| compound | symmetry | system | functional | remark | result |
|---|---|---|---|---|---|
| monoclinic hafnia | - | complex of an interstitial Li atom and a substitutional Ti impurity at the Hf site, charge 0, spin 1/2, about C1 symmetry, nucleus: O with 1 Ti at 2.02 Å and 2 Hf at 2.03 Å, 2.02 Å from the atom with the most spin | DD-PBE0 on HSE06 geometries | - | isotropic ¹⁷O hyperfine constant A_iso 2.29 MHz; anisotropic ¹⁷O hyperfine coupling constant b (A∥ = a + 2b) -2.32 MHz; e²qQ/h for ¹⁷O 0.92 MHz; atomic spin population (Voronoi partitioning) 0.015 electrons |
| monoclinic zirconium dioxide | - | complex of a substitutional Hf impurity at the Zr site and a substitutional Ge impurity at the Zr site, charge +1, spin 1/2, about C1 symmetry, nucleus: O with 1 Ge at 1.89 Å and 2 Zr at 2.14 to 2.28 Å, 2.63 Å from the atom with the most spin | HSE06 | - | isotropic ¹⁷O hyperfine constant A_iso -2.98 MHz; anisotropic ¹⁷O hyperfine coupling constant b (A∥ = a + 2b) -6.39 MHz; e²qQ/h for ¹⁷O -5.32 MHz; EFG asymmetry parameter η 0.64; atomic spin population (Voronoi partitioning) 0.034 electrons; PAW-sphere s spin population of the atom 0.001 electrons |
| HfZrO4 | Pc | La on Zr's site next to N on O's site, polar orthorhombic phase, Hf and Zr in alternate (001) planes, charge +1, spin 1/2, on the O site with 2 Hf and 2 Zr at a mean 2.19 Å, about C1 symmetry, nucleus: O with 1 N at 1.35 Å, 1 Zr at 2.25 Å and 2 Hf at 2.33 to 2.45 Å, 1.35 Å from the atom with the most spin | PBEsol on HSE06 geometries | - | isotropic ¹⁷O hyperfine constant A_iso -10.7 MHz; anisotropic ¹⁷O hyperfine coupling constant b (A∥ = a + 2b) -38.5 MHz; e²qQ/h for ¹⁷O -10.4 MHz; atomic spin population (Voronoi partitioning) 0.229 electrons |
| α-aluminum oxide | - | interstitial Au atom, charge 0, spin 1/2, about C1 symmetry, nucleus: O with 3 Al at 1.82 to 1.99 Å and 1 Au at 2.13 Å, 2.13 Å from the atom with the most spin | PBEsol on HSE06 geometries | this charge is never the stable one | isotropic ¹⁷O hyperfine constant A_iso -97.5 MHz; anisotropic ¹⁷O hyperfine coupling constant b (A∥ = a + 2b) -21.3 MHz; e²qQ/h for ¹⁷O 2.56 MHz; atomic spin population (Voronoi partitioning) 0.127 electrons |